First-principles data

Task: estimate the LAK ΔSCF on r²SCAN geometries result for the nearest metal to an H on metal at interstitial H (charge -1) in amorphous indium gallium zinc oxide with an atomic ratio of In:Ga:Zn = 2:3:1 (remark: not checked against measurements; a learned potential made the glass; most sites include a lasting rearrangement of the glass; most sites probably have a lower form).
Answer: 1-standard-deviation spread of the Ga 2p XPS chemical shift over the 4 sites at which that atom is gallium 0.14 eV

Q: What does HSE06 ΔSCF on r²SCAN geometries give for a metal with a share of the trapped electrons at interstitial H (charge -1; with two electrons trapped on metals) in InGaZnO4 (amorphous, low density, 5.53 g/cm³) (remark: not checked against measurements; a learned potential made the glass; some sites may ionize in a larger cell; most sites include a lasting rearrangement of the glass; most sites are probably less stable than at charge +1)?
A: The 1-standard-deviation spread of the Ga 2p XPS chemical shift over the 7 sites at which that atom is gallium is 0.42 eV.

Task: estimate the r²SCAN ΔSCF result for a metal with a share of the trapped electrons at interstitial H (charge -1; with two electrons trapped on metals) in amorphous gallium zinc oxide with an atomic Ga:Zn ratio of 1:1 (remark: not checked against measurements; a learned potential made the glass; some sites may ionize in a larger cell; most sites include a lasting rearrangement of the glass; most sites are probably less stable than at charge +1).
Answer: 1-standard-deviation spread of the Ga 2p XPS chemical shift over the 6 sites at which that atom is gallium 0.32 eV and 1-standard-deviation spread of the Zn 2p XPS chemical shift over the 10 sites at which that atom is zinc 0.40 eV

Q: What does r²SCAN ΔSCF give for a metal with a share of the trapped electrons at an O vacancy holding one H (charge -1; with two electrons trapped on metals) in amorphous gallium zinc oxide with an atomic Ga:Zn ratio of 2:1 (remark: not checked against measurements; a learned potential made the glass; some sites include a lasting rearrangement of the glass; most sites are probably less stable than at charge +1)?
A: The 1-standard-deviation spread of the Ga 2p XPS chemical shift over the 11 sites at which that atom is gallium is 0.17 eV.

Q: What does HSE06 ΔSCF on r²SCAN geometries give for the nearest metal to an H on metal at an O vacancy holding one H (charge -1; with two electrons trapped on metals) in amorphous indium gallium zinc oxide with an atomic ratio of In:Ga:Zn = 4:2:3 (remark: not checked against measurements; a learned potential made the glass; some sites may ionize in a larger cell; some sites include a lasting rearrangement of the glass; most sites are probably less stable than at charge +1)?
A: The 1-standard-deviation spread of the Ga 2p XPS chemical shift over the 5 sites at which that atom is gallium is 0.13 eV.

Q: What does LAK ΔSCF on r²SCAN geometries give for the metal atom (of those within 4 Å) whose 1s level changes most at an O vacancy (charge +2) in amorphous indium gallium oxide with an atomic In:Ga ratio of 1:5 (remark: not checked against measurements; a learned potential made the glass; some sites include a lasting rearrangement of the glass)?
A: The 1-standard-deviation spread of the Ga 2p XPS chemical shift over the 6 sites at which that atom is gallium is 0.29 eV.

Q: What does LAK ΔSCF on r²SCAN geometries give for the metal atom (of those within 4 Å) whose 1s level changes most at interstitial H (charge +1) in amorphous indium gallium zinc oxide with an atomic ratio of In:Ga:Zn = 2:2:1 (remark: not checked against measurements; a learned potential made the glass; some sites include a lasting rearrangement of the glass)?
A: The 1-standard-deviation spread of the Ga 2p XPS chemical shift over the 11 sites at which that atom is gallium is 0.31 eV, the 1-standard-deviation spread of the In 3d XPS chemical shift over the 11 sites at which that atom is indium is 0.31 eV and the 1-standard-deviation spread of the Zn 2p XPS chemical shift over the 10 sites at which that atom is zinc is 0.33 eV.

Q: What does LAK ΔSCF on r²SCAN geometries give for a metal with a share of the trapped electrons at an O vacancy holding one H (charge -1; with two electrons trapped on metals) in amorphous indium gallium zinc oxide with an atomic ratio of In:Ga:Zn = 1:2:1 (remark: not checked against measurements; a learned potential made the glass; some sites may ionize in a larger cell; some sites aren't minima in HSE06; some sites include a lasting rearrangement of the glass; most sites are probably less stable than at charge +1)?
A: The 1-standard-deviation spread of the Ga 2p XPS chemical shift over the 8 sites at which that atom is gallium is 0.27 eV and the 1-standard-deviation spread of the In 3d XPS chemical shift over the 11 sites at which that atom is indium is 0.18 eV.

Task: estimate the LAK ΔSCF on r²SCAN geometries result for the nearest metal to an H on metal at an O vacancy holding one H (charge +1) in amorphous gallium zinc oxide with an atomic Ga:Zn ratio of 5:1 (remark: not checked against measurements; a learned potential made the glass; some sites include a lasting rearrangement of the glass).
Answer: 1-standard-deviation spread of the Ga 2p XPS chemical shift over the 6 sites at which that atom is gallium 0.19 eV

Q: What does r²SCAN ΔSCF give for the nearest metal to an H on metal at an O vacancy holding one H (charge -1; with two electrons trapped on metals) in amorphous indium gallium oxide with an atomic In:Ga ratio of 3:1 (remark: not checked against measurements; a learned potential made the glass; most sites may ionize in a larger cell; some sites include a lasting rearrangement of the glass; most sites are probably less stable than at charge +1)?
A: The 1-standard-deviation spread of the Ga 2p XPS chemical shift over the 5 sites at which that atom is gallium is 0.15 eV.

Q: What does r²SCAN ΔSCF give for the nearest metal to an H on metal at an O vacancy holding one H (charge +1) in amorphous In-Ga-Zn oxide (In:Ga:Zn = 2:1:1) (remark: not checked against measurements; a learned potential made the glass)?
A: The 1-standard-deviation spread of the Ga 2p XPS chemical shift over the 7 sites at which that atom is gallium is 0.22 eV.

Task: estimate the r²SCAN ΔSCF result for the nearest metal to an H on metal at an O vacancy holding one H (charge +1) in amorphous indium gallium zinc oxide with an atomic ratio of In:Ga:Zn = 1:3:2 (remark: not checked against measurements; a learned potential made the glass).
Answer: 1-standard-deviation spread of the Ga 2p XPS chemical shift over the 14 sites at which that atom is gallium 0.27 eV

Task: estimate the LAK ΔSCF on r²SCAN geometries result for the nearest metal to an H on metal at an O vacancy holding one H (charge -1; with two electrons trapped on metals) in amorphous indium gallium zinc oxide with an atomic ratio of In:Ga:Zn = 1:1:4 (remark: not checked against measurements; a learned potential made the glass; most sites may ionize in a larger cell; some sites include a lasting rearrangement of the glass; most sites are probably less stable than at charge +1).
Answer: 1-standard-deviation spread of the Ga 2p XPS chemical shift over the 4 sites at which that atom is gallium 0.23 eV and 1-standard-deviation spread of the Zn 2p XPS chemical shift over the 8 sites at which that atom is zinc 0.25 eV

Task: estimate the LAK ΔSCF on r²SCAN geometries result for a metal with a share of the trapped electrons at an O vacancy holding one H (charge -1; with two electrons trapped on metals) in amorphous indium gallium zinc oxide with an atomic ratio of In:Ga:Zn = 3:1:1 (remark: not checked against measurements; a learned potential made the glass; most sites may ionize in a larger cell; some sites include a lasting rearrangement of the glass; most sites are probably less stable than at charge +1).
Answer: 1-standard-deviation spread of the Ga 2p XPS chemical shift over the 5 sites at which that atom is gallium 0.34 eV and 1-standard-deviation spread of the In 3d XPS chemical shift over the 10 sites at which that atom is indium 0.28 eV

Task: estimate the HSE06 ΔSCF on r²SCAN geometries result for a metal with a share of the trapped electrons at interstitial H (charge -1; with two electrons trapped on metals) in amorphous gallium zinc oxide with an atomic Ga:Zn ratio of 1:2 (remark: not checked against measurements; a learned potential made the glass; some sites may ionize in a larger cell; some sites include a lasting rearrangement of the glass; most sites are probably less stable than at charge +1).
Answer: 1-standard-deviation spread of the Ga 2p XPS chemical shift over the 5 sites at which that atom is gallium 0.28 eV and 1-standard-deviation spread of the Zn 2p XPS chemical shift over the 9 sites at which that atom is zinc 0.30 eV

Q: What does HSE06 ΔSCF on r²SCAN geometries give for the nearest metal to an H on metal at an O vacancy holding two H (charge +2) in amorphous indium gallium zinc oxide with an atomic ratio of In:Ga:Zn = 1:3:6 (remark: not checked against measurements; a learned potential made the glass; some sites aren't minima in HSE06; some sites include a lasting rearrangement of the glass)?
A: The 1-standard-deviation spread of the Ga 2p XPS chemical shift over the 4 sites at which that atom is gallium is 0.26 eV.